{"formula": "Cu3AgCl4", "sg": "I-42m, no. 121", "case": "+1.6% biaxial strain in the (001) plane", "xc": "HSEsol", "remark": "without LO-TO splitting", "top zone-centre optical mode [cm-1]": 243}